DFT results

According to r2SCAN, the (100) surface plane of tetragonal Ti-Cu compound TiCu$_{4}$ (space group I4/m) (5.8 Å thick layer) has a mean nearest-neighbour distance of 2.461 angstrom, an extent of the slab's atomic coordinates along the surface normal of 4.838 angstrom and a smallest interatomic separation of 2.400 angstrom.
According to HISS, the neutral point defect Ar$_{\mathrm{i}}$ in monoclinic lanthanum gold germanide La$_{2}$AuGe (space group P2$_{1}$/m) (periodic cell with 32 atoms) has a density of states within about 0.4 eV of the Fermi energy of 0.684 states/eV per atom.
According to r2SCAN+D3(BJ)+SOC, the (010) surface plane of orthorhombic La-Ru-Sn compound La$_{5}$RuSn$_{2}$ (space group Pbam) (12.5 Å thick layer) has a density of states within about 0.2 eV of the Fermi energy of 0.930 states/eV per atom.
At the PBEsol level, the (110) surface plane of tetragonal Hf-Ti-Zn compound Hf$_{4}$TiZn$_{5}$ (space group P4/mmm) (9.1 Å thick layer) shows a surface energy γ of 2.0 J m⁻².
At the HISS level, the (010) surface plane of orthorhombic tantalum vanadium germanide TaVGe (space group Pnma) (3.4 Å thick layer) shows a density of states within about 0.2 eV of the Fermi energy of 0.504 states/eV per atom.
At the HSE06 level, F6K2Ru (space group P-3m1) shows a largest single-site spin moment (m$_{max}$) of 1.661 μ_B.
At the r2SCAN+SOC level, the (001) surface plane of orthorhombic Ca-Mg-Ir compound CaMg$_{2}$Ir (space group Cmcm) (12.0 Å thick layer) (remark: doubtful: it includes the strain energy of another functional's geometry) shows a surface energy γ of 0.9 J m⁻².
At the HSE06 level, the (110) surface plane of tetragonal cadmium mercury sulfide CdHgS$_{2}$ (space group I$\bar{4}$2d) (6.2 Å thick layer) shows a computed smallest direct gap of 2.184 eV.
According to r2SCAN+SOC, the neutral point defect V$_{\mathrm{C}}$ (next to 2 Hf and 4 Nb) in tetragonal C$_{2}$Hf$_{4}$N$_{3}$Nb (space group I4mm) (periodic cell with 50 atoms) has a density of states within about 0.4 eV of the Fermi energy of 0.288 states/eV per atom.
At the LDA level, ScHfPd6 (space group P4/mmm) (remark: doubtful: the average over energy may be far from the value at the Fermi level itself, and can even change the other way) shows a density of states within about 0.4 eV of the Fermi energy of 0.346 states/eV per atom.
At the PBEsol level, monoclinic hafnium tantalum carbide Hf$_{4}$Ta$_{3}$C$_{7}$ (space group C2/m) shows a density of states within about 0.4 eV of the Fermi energy of 0.244 states/eV per atom.
At the HSE06 level, tetragonal As$_{2}$PSc$_{4}$Se (space group P4/mmm) shows a bulk modulus of 97 GPa.